First-principles data

Q: What does TPSS give for Mo4Cr2CN (space group P-3m1) (remark: doubtful)?
A: The theoretical band gap is 0.0 eV.

Q: What does vdW-DF-cx give for the yttrium scandium indium nitride YScIn2N4 (space group Cm) (+3% shear strain between [001] and [010])?
A: The electron effective mass is 0.15 electron masses.

Task: estimate the PBE result for ordered Ba0.25Sr0.75Pb (space group Cm).
Answer: shortest distance from Pb to its first shell of neighbours 3.145 Å and longest distance from Pb to its first shell of neighbours 3.868 Å

Task: estimate the MACE-MPA-0 (machine-learned potential) result for ordered In0.5Ga0.5Sb (space group P3m1) (-2.4% uniaxial strain along [11-20]).
Answer: volume 33 Å³ per atom

Task: estimate the r2SCAN result for the barium zirconium titanium oxide Ba2ZrTiO6 (space group Fm-3m) (remark: doubtful).
Answer: hole mass (harmonic mean over directions) 1.167 m_e

Q: What does MACE-MPA-0 (machine-learned potential) give for SnGeSi2O8 (space group Cmm2)?
A: The volume is 10 Å³ per atom.

Task: estimate the r2SCAN result for alpha-CsPbI3 (space group Pm-3m).
Answer: hole mass (harmonic mean over directions) 0.155 m_e

Q: What does SCAN give for cubic perovskite NdNiO3 (remark: not the ground state)?
A: The magnetic moment is 0.0 μB per atom.